Computed values

Ru5CuAl6 (C2/m), Pb substituting for Al (next to 6 Al, 2 Cu and 6 Ru), 1 in 12 | HSE06 hybrid DFT | N(E) within ~0.4 eV of E_F: 0.263 states/eV per atom
NaAgMnTe2 (P3m1), As substituting for Te (next to 1 Ag and 3 Mn), 1 in 12 | TASK (remark: not the ground state; doubtful: the moment doesn't fit the electron count, so bands are partly filled on this k-mesh) | total spin magnetic moment of the cell: 29.33 μB | largest local spin magnetic moment μ_spin: 4.527 μB
Ni2SiO4 (Fd-3m), C substituting for Ni, 1 in 16 | r2SCAN meta-GGA | energy of substitution: 6.1 eV
CsUAuTe3 (Cmcm), (110) surface, 4.2 Å film | HSE06 hybrid DFT | calculated E_gap: 1.7 eV
Y4Rh3Bi8 (P-4m2) | DFT (PBEsol) | N(E) within ~0.4 eV of E_F: 0.617 states/eV per atom
Cd2Hg2Mg5ZnSe10 (Pm) | DFT (PBEsol) | directional harmonic mean hole mass ⟨1/m_h*⟩⁻¹: 0.196 m₀ | median optical excitation energy: 4.911 eV | ΔH_mix relative to CdHgZn3Se5 (R3m) and CdHgMg3Se5 (R3m): 3.643 meV per atom
ZrNb3N4 (P-6m2) | SevenNet-0 (machine-learned potential) | frequency of the lowest Γ-point optical mode (negative values denote imaginary frequencies): 99.60 cm^-1
In3Se4 (R-3m), sheet, 2 layers | r2SCAN+D3(BJ) | average nearest-neighbor distance: 2.724 Å | geometric thickness (center to center of the outermost atoms): 22.58 Å | average interlayer spacing: 12.83 Å
YAu4Sn (110) (P4/mmm), 10.3 Å film | DFT-LDA | work function: 4.3 eV
ZnIn2Se4, substitutional Ga on the Zn site in a sheet, 1 in 4 | DFT-LDA | calculated energy gap between occupied and unoccupied states: 0.000 eV
Rb2TeBr2Cl2I2 (C2/m) | DFT (PBEsol) | directional harmonic mean hole mass ⟨1/m_h*⟩⁻¹: 1.046 m₀ | Voigt–Reuss–Hill shear modulus: 4.79 GPa | Young's modulus (Voigt–Reuss–Hill average): 12.46 GPa | highest Γ-point phonon frequency of the simulation cell: 247.7 cm^-1 | ΔH_mix relative to Rb2TeBr4I2 (I4/m) and Rb2TeCl4I2 (I4/m): 0.220 meV per atom | Poisson's ratio (Voigt–Reuss–Hill average): 0.301
hcp Ag (P63/mmc), (10-11) surface, 10.9 Å film | r2SCAN+D3(BJ) | N(E) within ~0.2 eV of E_F: 0.283 states/eV per atom
InCuHfSe3 (Cmcm) | r2SCAN meta-GGA | a-axis lattice constant: 3.827 Å | unit-cell edge length b: 14.46 Å | c: 10.12 Å
Hg2PoTe (P4/mmm), substitutional Sn on the Po site, 1 in 8 | r2SCAN meta-GGA (remark: doubtful) | energy of substitution: 0.2 eV
ZnGePAs (I212121) | DFT (PBEsol) | Voigt–Reuss–Hill shear modulus: 45.02 GPa | Young's modulus (Voigt–Reuss–Hill average): 112.8 GPa | Poisson's ratio (Voigt–Reuss–Hill average): 0.253 | polycrystalline longitudinal sound velocity: 5.323 km/s | polycrystalline transverse sound velocity: 3.060 km/s | Debye temperature (elastic): 366.4 K
NbGaF6 (R-3), neutral F vacancy, 32-atom cell | r2SCAN meta-GGA | total spin magnetic moment of the cell: 1 μB | largest local spin magnetic moment μ_spin: 0.440 μB
CaPdBi (F-43m), (110) surface, 7.1 Å film | MS-PBEl | calculated E_gap: 0.0 eV
NbMoS2Se2 (C2/m), ultrathin sheet, 2 layers | r2SCAN+D3(BJ) | N(E) within ~0.2 eV of E_F: 0.482 states/eV per atom
CdTe (Pnma) | HSE06 hybrid DFT | a-axis lattice constant: 7.523 Å | unit-cell edge length b: 4.814 Å | c: 8.044 Å | D_calc: 5.472 g/cm^3 | average nearest-neighbor distance: 2.814 Å | smallest interatomic separation: 2.814 Å; vs measured: CdTe (zinc blende, F-43m): density = 5.8 g/cm³
TlNO2 (10-10) (P3121), 15.9 Å film | HSE06 hybrid DFT | average nearest-neighbor distance: 1.640 Å | smallest interatomic separation: 1.228 Å
rock-salt SnTe, substitutional Re on the Sn site, 1 in 16 | DFT (PBEsol) | largest local spin magnetic moment μ_spin: 0.605 μB
CoAuSn6 (R-3), Al substituting for Co, 1 in 4 | r2SCAN meta-GGA (remark: doubtful) | energy of substitution: 0.4 eV
Sc4Ge2O (I4/mmm) | DFT (PBEsol) (remark: without LO-TO splitting) | maximum zone-center phonon frequency (no LO-TO splitting): 594 cm^-1
CaF2-type NiSi2 | PBEsol+DMFT | largest lasting magnetic moment of any d shell in the paramagnetic regime: 0.024 μB | largest instantaneous d-shell moment m_inst: 0.975 μB